compound	system	method	remark	result
*CHNH → *CH + *NH on the Si-terminated (10-12) facet of TaSi2	-	harmonic transition-state theory on optB88-vdW//rev-vdW-DF2	the same calculation in rev-vdW-DF2 missed its lab check on barriers; the surface itself rearranges	log10 of the backward rate constant in s⁻¹ (300 °C, per site at unit coverages) -3.1
bond scission of adsorbed BF3 that gives BF2* and F* on iridium (111)	-	harmonic transition-state theory on RPBE//rev-vdW-DF2	-	log10 of the backward rate constant in s⁻¹ (300 °C, per site at unit coverages) 11.1; log10 of the reaction probability per collision from the gas (300 °C) -14.2
the reaction CO2* → CO* + O* on Rh(211) precovered with 15.0 O per nm²	1.07 nm² cell	harmonic transition-state theory on r²SCAN+rVV10//rev-vdW-DF2	the same calculation in rev-vdW-DF2 missed its lab check on clean surfaces' barriers; an adsorbed state may be short-lived; the barrier may be too high, as the path starts above the reactants' lowest state; the layer rearranges into a higher form than its reference, and a lower one may exist; the search may have missed a lower arrangement of the layer; the slab's lower magnetic state isn't used	log10 of the backward rate constant in s⁻¹ (300 °C, per site at unit coverages) 7.8
surface step N2H4* + F* → NH2NH* + HF* on the (111) face of molybdenum	-	harmonic transition-state theory on optB88-vdW//rev-vdW-DF2	the same calculation in rev-vdW-DF2 missed its lab check on barriers	log10 of the backward rate constant in s⁻¹ (300 °C, per site at unit coverages) 10.5
Al(C2H5)2* + RuCl4* -> Al(C2H5)2Cl* + RuCl3* on Al-terminated RuAl (100)	-	harmonic transition-state theory on RPBE//rev-vdW-DF2	a bond is so stretched that an adsorbate may be little more than its pieces	log10 of the backward rate constant in s⁻¹ (300 °C, per site at unit coverages) 1.5
elementary step SiF* → F* + Si* on the Ni-terminated (100) surface of δ-phase Ni2Si in the b < a < c axis setting	-	harmonic transition-state theory on optB88-vdW//rev-vdW-DF2	the same calculation in rev-vdW-DF2 missed its lab check on barriers; the surface itself rearranges	log10 of the backward rate constant in s⁻¹ (300 °C, per site at unit coverages) 7.6
the reaction SiH3I* → SiH3* + I* on Si-terminated C49-TiSi2(021) (axes a < c < b)	-	harmonic transition-state theory on RPBE//rev-vdW-DF2	it probably has a faster way to split; the saddle is mainly another motion than the bond's breaking; further bonds break past the saddle	log10 of the backward rate constant in s⁻¹ (300 °C, per site at unit coverages) 0.6; log10 of the reaction probability per collision from the gas (300 °C) -7.7
splitting of surface-bound CH2CHCC into surface-bound CHCHCC and one hydrogen adatom on the (001) face of beta-Mo2N terminated by molybdenum and nitrogen	-	harmonic transition-state theory on optB88-vdW//rev-vdW-DF2	the same calculation in rev-vdW-DF2 missed its lab check on barriers	log10 of the backward rate constant in s⁻¹ (300 °C, per site at unit coverages) 8.1
the reaction Nb(CH3)* → Nb* + CH3* on Si-terminated NbSi2(10-12)	-	harmonic transition-state theory on rev-vdW-DF2	this method missed its lab check on barriers; the surface itself rearranges; the saddle has no imaginary mode on a rigid slab; an earlier saddle may be higher; the saddle is mainly another motion than the bond's breaking	log10 of the backward rate constant in s⁻¹ (300 °C, per site at unit coverages) 7.4
reaction Ti(CH3)2Cp2* → Ti(CH2)(CH3)Cp2* + H* on Al-terminated Al3Ti(110)	-	harmonic transition-state theory on RPBE//rev-vdW-DF2	it probably has a faster way to split	log10 of the backward rate constant in s⁻¹ (300 °C, per site at unit coverages) 4.7; log10 of the reaction probability per collision from the gas (300 °C) -18.8
reaction NH3* + Cl* → NH2* + HCl* on Ni/Si-terminated NiSi(010) (axes b < a < c)	-	harmonic transition-state theory on rev-vdW-DF2	this method missed its lab check on barriers	log10 of the backward rate constant in s⁻¹ (300 °C, per site at unit coverages) 12.5
the reaction N2* → 2 N* on Si-terminated tetragonal MoSi2(112) precovered with 9.7 N per nm²	1.24 nm² cell	harmonic transition-state theory on r²SCAN+rVV10//rev-vdW-DF2	the same calculation in rev-vdW-DF2 missed its lab check on clean surfaces' barriers; the surface itself rearranges; the layer rearranges into a lower form than its reference; the layer has a lower arrangement that the search missed; may include a further rebuilding of the surface	log10 of the backward rate constant in s⁻¹ (300 °C, per site at unit coverages) -1.1
the reaction SiI2OC(CH3)(CHC(CH3)(O))* → SiIOC(CH3)(CHC(CH3)(O))* + I* on Co/Si-terminated CoSi(100)	-	harmonic transition-state theory on rev-vdW-DF2	this method missed its lab check on barriers; close to its periodic image, so may depend on the cell's size; only an estimate, as no saddle converged	log10 of the backward rate constant in s⁻¹ (300 °C, per site at unit coverages) 8.1
the reaction CHCHCHC* → CHCHC* + CH* on Ru(0001) precovered with 11.8 O per nm²	1.02 nm² cell	harmonic transition-state theory on rev-vdW-DF2	this method missed its lab check on clean surfaces' barriers; the layer rearranges into a higher form than its reference, and a lower one may exist	log10 of the backward rate constant in s⁻¹ (300 °C, per site at unit coverages) 5.8
Cl transfer from adsorbed cyclo[C(CH3)(SiCl)CHCHCHCH] to the Si-terminated PtSi(011) surface (indexed with b < a < c) to form adsorbed cyclo[C(CH3)(Si)CHCHCHCH]	-	harmonic transition-state theory on RPBE//rev-vdW-DF2	-	log10 of the backward rate constant in s⁻¹ (300 °C, per site at unit coverages) 5.1
bond scission of adsorbed SiCl(CH3)3 that gives Si(CH3)3* and Cl* on cobalt (0001)	-	harmonic transition-state theory on RPBE//rev-vdW-DF2	-	log10 of the backward rate constant in s⁻¹ (300 °C, per site at unit coverages) 1.5; log10 of the reaction probability per collision from the gas (300 °C) -15.7
the reaction Al(CH3CH(CH2)CH3)2(acac)* → Al(CH3CH(CH2)CH3)(acac)* + CH3CH(CH2)CH3* on Al/Co-terminated CoAl(110)	acac: acetylacetonate	harmonic transition-state theory on RPBE//rev-vdW-DF2	the program warned about an electronic state; an earlier saddle may be higher	log10 of the backward rate constant in s⁻¹ (300 °C, per site at unit coverages) -3.6; log10 of the reaction probability per collision from the gas (300 °C) -24.6
AlI3* + NiCl2* → AlClI3* + NiCl* step on the (110) surface of NiAl with mixed Al/Ni termination	-	harmonic transition-state theory on r²SCAN+rVV10//rev-vdW-DF2	the same calculation in rev-vdW-DF2 missed its lab check on barriers; an adsorbate has partly split; close to its periodic image, so may depend on the cell's size; only an estimate, as no saddle converged; further bonds break past the saddle	log10 of the backward rate constant in s⁻¹ (300 °C, per site at unit coverages) 5.5
the reaction Ir(acac)3* → Ir(CH3C(O)CHC(CH2)O)(acac)2* + H* on Al/Ir-terminated IrAl(110)	acac: acetylacetonate	harmonic transition-state theory on RPBE//rev-vdW-DF2	-	log10 of the backward rate constant in s⁻¹ (300 °C, per site at unit coverages) 13.1; log10 of the reaction probability per collision from the gas (300 °C) -23.7
C2H5(ads) → C2H4(ads) + H(ads) on θ-CuAl2(001) (Al termination, O precoverage 10.9 nm⁻²)	cell cross-section 1.46 nm^2	harmonic transition-state theory on r²SCAN+rVV10//rev-vdW-DF2	the same calculation in rev-vdW-DF2 missed its lab check on clean surfaces' barriers; the surface itself rearranges; the layer rearranges into a higher form than its reference, and a lower one may exist; the layer has a lower arrangement that the search missed; may include a further rebuilding of the surface	log10 of the backward rate constant in s⁻¹ (300 °C, per site at unit coverages) 3.8
Al(C2H5)2* + Ta(CH3)3Cl2* -> Al(C2H5)2Cl* + Ta(CH3)3Cl* on Al-terminated Al3Ta (110)	-	harmonic transition-state theory on optB88-vdW//rev-vdW-DF2	the same calculation in rev-vdW-DF2 missed its lab check on barriers	log10 of the backward rate constant in s⁻¹ (300 °C, per site at unit coverages) -1.5
fragmentation of adsorbed SiCl3OH into SiCl3 and OH adspecies on Si-terminated t-WSi2(112)	-	harmonic transition-state theory on RPBE//rev-vdW-DF2	the saddle is mainly another motion than the bond's breaking	log10 of the backward rate constant in s⁻¹ (300 °C, per site at unit coverages) -4.4; log10 of the reaction probability per collision from the gas (300 °C) -13.4
the reaction cyclo[CH(SiH3)CHCHCHCH]* → (Cp)* + SiH3* on Sc/Si-terminated ScSi(010) (axes c < a < b)	-	harmonic transition-state theory on optB88-vdW//rev-vdW-DF2	the same calculation in rev-vdW-DF2 missed its lab check on barriers	log10 of the backward rate constant in s⁻¹ (300 °C, per site at unit coverages) 1.2; log10 of the reaction probability per collision from the gas (300 °C) 0.0